{"formula": "silver cyanide", "sg": "P6mm, No. 183", "xc": "optB88-vdW", "conduction-band effective mass [m_0]": 0.38}
{"formula": "Sc₂AgGa", "sg": "Fm-3m, No. 225", "xc": "rMS-RPBEl", "heat of formation [eV/atom]": -0.52}
{"formula": "YRh₂Sn", "sg": "I4/mmm, No. 139", "xc": "MACE-MPA-0 (machine-learned potential)", "remark": "doubtful: it relaxed to a cell whose proportions differ from the given one's by over 8%", "lowest zone-center optical phonon frequency (negative if imaginary) [1/cm]": 119.7}
{"formula": "ordered Cd₀.₂₅Hg₀.₇₅Se₀.₅Te₀.₅", "sg": "Cmm2, No. 35", "xc": "GAM", "Voigt–Reuss–Hill shear modulus [GPa]": 11.98, "Young's modulus E in the Hill approximation [GPa]": 31.75, "Poisson's ratio (Voigt–Reuss–Hill average)": 0.325, "polycrystalline longitudinal sound velocity [km s⁻¹]": 2.662, "shear sound speed (polycrystalline) [km s⁻¹]": 1.354, "Debye temperature from elastic wave velocities [K]": 137.1}